Calculated properties

1. bare Cu(111) surface, C atom (bonded to 3 H and C; one of 3 alike) of intact adsorbed AsH2(tBu), coverage 1.14 × 10¹⁴ cm⁻²: PBEsol ΔSCF on r2SCAN+rVV10 geometries (remark: its lab check passed, but had no case like this; the hole is probably overscreened in this small cell) C 1s binding energy (referenced to the Fermi level, calibrated to one measured line) 284.81 eV
2. OH-terminated anatase TiO₂(001) (4.7 terminal OH nm⁻²), C atom (in C8H25N4Ti; bonded to 3 H and N; one of 8 alike) of reacted Ti(NMe2)4 (turned into C8H25N4Ti (with H from the slab, on O)), coverage 0.78 × 10¹⁴ cm⁻²: r2SCAN ΔSCF on r2SCAN+rVV10 geometries (remark: its lab check passed, but had no case like this; the real surface's full reconstruction is left out; other products may be lower) C 1s core-level binding energy (CLBE, from the surface's pre-adsorption vacuum level, aligned to one measured peak) 291.27 eV
3. SiO₂(101) (α-cristobalite, single SiOH: 4.9 nm⁻²), C atom (in a molecule with no bond to the surface; bonded to 3 H and C) of intact adsorbed (1,5-cyclooctadiene)(ethylcyclopentadienyl)iridium, coverage 0.61 × 10¹⁴ cm⁻²: PBEsol ΔSCF on r2SCAN+rVV10 geometries (remark: its lab check passed, but had no case like this) C 1s core-level binding energy (CLBE, from the surface's pre-adsorption vacuum level, aligned to one measured peak) 290.45 eV
4. pristine (001) facet of C54-type TiSi₂, C atom (bonded to H, 2 C and Hf, and to Ti of the surface) of intact adsorbed HfCp(NMe2)3, coverage 0.64 × 10¹⁴ cm⁻²: r2SCAN ΔSCF on r2SCAN+rVV10 geometries (remark: its lab check passed, but had no case like this; the thin slab distorts; the surface is metastable, as it has a lower form; partly dissociated, with a bond stretched by over 18%; at best metastable, as a reacted form is lower) C 1s binding energy (referenced to the Fermi level, calibrated to one measured line) 284.33 eV
5. pristine (1̄11) facet of m-ZrO₂, C atom (bonded to 2 H and 2 C; one of 2 alike) of intact adsorbed BuSH, coverage 0.75 × 10¹⁴ cm⁻²: PBEsol ΔSCF on r2SCAN+rVV10 geometries (remark: its lab check passed, but had no case like this; at best metastable, as a reacted form is lower) C 1s core-level binding energy (CLBE, from the surface's pre-adsorption vacuum level, aligned to one measured peak) 289.89 eV
6. bare Ti(0001) surface, C atom (in C5H14NSi; bonded to 2 H and N, and to 3 Ti of the surface) of reacted SiMe3(NMe2) (split into C5H14NSi (on Ti) and H (on Ti)), coverage 0.84 × 10¹⁴ cm⁻²: r2SCAN ΔSCF on r2SCAN+rVV10 geometries (remark: its lab check passed, but had no case like this; other products may be lower) C 1s binding energy (referenced to the Fermi level, calibrated to one measured line) 285.08 eV
7. bare RuAl(110), C atom (bonded to H and 2 C, and to Ru of the surface) of intact adsorbed (2,4-dimethylpentadienyl)(ethylcyclopentadienyl)ruthenium, coverage 1.00 per nm²: RPBE ΔSCF on r2SCAN+rVV10 geometries (remark: its lab check passed, but had no case like this; partly dissociated, with a bond stretched by over 18%) C 1s binding energy (referenced to the Fermi level, calibrated to one measured line) 284.15 eV
8. bare (0001) β-Si₃N₄, C atom (bonded to 3 H and C; C-C 1.52 Å) of intact adsorbed GaEt3, coverage 0.67 × 10¹⁴ cm⁻²: r2SCAN ΔSCF on r2SCAN+rVV10 geometries (remark: its lab check passed, but had no case like this; the surface is metastable, as it has a lower form; partly dissociated, with a bond stretched by over 18%; at best metastable, as a reacted form is lower) C 1s core-level binding energy (CLBE, from the surface's pre-adsorption vacuum level, aligned to one measured peak) 290.84 eV
9. Cl-capped Si(111) with Cl bonded 1:1 to the top-layer Si atoms, C atom (in CF2; bonded to 2 F, and to Cl and Si of the surface) of reacted CF2 (turned into CClF2 (with Cl from the slab, on Si)), coverage 0.87 × 10¹⁴ cm⁻²: r2SCAN ΔSCF on r2SCAN+rVV10 geometries (remark: other products may be lower) C 1s core-level binding energy (CLBE, from the surface's pre-adsorption vacuum level, aligned to one measured peak) 294.90 eV
10. bare Al(111) surface, C atom (bonded to H and 2 O, and to Al of the surface) of intact adsorbed HCOOH, coverage 0.91 × 10¹⁴ cm⁻²: PBEsol ΔSCF on r2SCAN+rVV10 geometries (remark: its lab check passed, but had no case like this) C 1s binding energy (referenced to the Fermi level, calibrated to one measured line) 286.51 eV
11. bare NiSi(010), in the setting Pnma, whose b is the shortest axis, C atom (in C6H7; bonded to 3 H and C) of reacted Pt(MeCp)Me3 (split into C2H6Pt (on Ni and Si), C6H7 (on Ni and Si) and CH3 (on Si)), coverage 0.89 per nm²: RPBE ΔSCF on r2SCAN+rVV10 geometries (remark: its lab check passed, but had no case like this; the thin slab distorts; the surface is metastable, as it has a lower form; other products may be lower) C 1s binding energy (referenced to the Fermi level, calibrated to one measured line) 284.95 eV
12. clean, symmetrically dimerized (2×1) diamond(100) surface, surface C atom (bonded to 3 C, and to Al of the adsorbate; 0.1 Å above the adsorbate-free surface's top heavy atom) beside reacted AlMe2Cl (split into CH2AlCl (on C), CH3 (on C) and H (on C)), coverage 0.99 × 10¹⁴ cm⁻²: HSE06 ΔSCF on r2SCAN+rVV10 geometries (remark: its lab check passed, but had no case like this; other products may be lower) C 1s core-level binding energy (CLBE, from the surface's pre-adsorption vacuum level, aligned to one measured peak) 289.61 eV, ΔBE(C 1s) vs. the substrate peak -1.39 eV
13. bare AlN(10-10), C atom (in CH3; bonded to 3 H, and to Al of the surface) of reacted AlMe2(OiPr) (split into C4H10AlO (on Al and N) and CH3 (on Al)), coverage 0.59 per nm²: PBEsol ΔSCF on r2SCAN+rVV10 geometries (remark: its lab check passed, but had no case like this; other products may be lower) C 1s core-level binding energy (CLBE, from the surface's pre-adsorption vacuum level, aligned to one measured peak) 287.83 eV
14. OH-terminated m-HfO₂(1̄11) (terminal OH: 2.3 nm⁻², bridging OH: 2.3 nm⁻²), C atom (in C4H12N2Sn; bonded to 3 H and N; one of 4 alike) of the adsorbed product of the step O-H* + O-Sn(NMe2)3* → (O)2Sn(NMe2)2* + HNMe2 (earlier: Sn(NMe2)4 binds at O-H and loses NMe2 as HNMe2), coverage 0.76 × 10¹⁴ cm⁻²: r2SCAN ΔSCF on r2SCAN+rVV10 geometries (remark: its lab check passed, but had no case like this; the product may have lower forms) C 1s core-level binding energy (CLBE, from the surface's pre-adsorption vacuum level, aligned to one measured peak) 290.57 eV
15. hydroxylated α-Al₂O₃(11̄02) (4.1 terminal OH/nm², 4.1 bridging OH/nm²), C atom (bonded to 2 H, C and S) of intact adsorbed EtSH, coverage 0.82 × 10¹⁴ cm⁻²: PBEsol ΔSCF on r2SCAN+rVV10 geometries (remark: its lab check passed, but had no case like this; at best metastable, as a reacted form is lower) C 1s core-level binding energy (CLBE, from the surface's pre-adsorption vacuum level, aligned to one measured peak) 290.36 eV
16. O(2×1)/W(110) with threefold-hollow adsorption at θ_O = 0.5, C atom (in C2H5Zn; bonded to 3 H and C) of the adsorbed product of the step ZnEt2 → ZnEt* + Et*, coverage 0.88 × 10¹⁴ cm⁻²: RPBE ΔSCF on r2SCAN+rVV10 geometries (remark: its lab check passed, but had no case like this; the product may have lower forms) C 1s binding energy (referenced to the Fermi level, calibrated to one measured line) 284.37 eV